Calculated properties

With GGA-PBEsol, we obtain for Y6SbTe3S2 in C2/m, monoclinic a θ_D^el of 287.5 K. Calculations on LuPt2Si2 in P4/nmm with GGA-PBEsol yield a DOS near E_F (about ±0.4 eV) of 0.439 states/eV per atom. Calculations on the neutral B vacancy in Al2GaB3N6 in P31m, trigonal (36-atom cell) with r²SCAN yield an average outward relaxation of the first-neighbor shell around the defect of 0.093 Å and a maximum host-atom displacement Δr_max of 0.388 Å. With RS-DDH, we obtain for SrCuInS3 in Cmcm a calculated largest E_g near the Fermi energy of 1.599 eV and a calculated occupied-unoccupied gap of 1.599 eV. With r²SCAN+D3(BJ), we obtain for a Sb substitutional on Se (site 2 of 4) in Ta2WMoSe8 in P-6m2, hexagonal (1 in 32) a length of lattice vector a of 3.382 Å, a c-axis length of 25.95 Å, an average distance from the impurity site to the 3 nearest atoms of 2.747 Å and a relative change in volume per atom of 0.503 %. With r²SCAN+D3(BJ)-ATM, we obtain for a Ge substitutional on Bi in K2Ca2SbBi in P4mm, tetragonal (1 in 4) a net magnetic moment of the simulation cell (spin only) of 1 μ_B and a maximum site-projected spin moment of 0.391 μ_B. With r²SCAN, we obtain for HfTi4W in Cmmm a formation energy from the elements of 0.06 eV/atom. Calculations on Ga substituting for Cd (site 2 of 2) in AcCd2BiO6 in R3 (1 in 6) with PET-OMat-S+D3(BJ) (machine-learned potential) yield a ΔE_sub of -1.85 eV.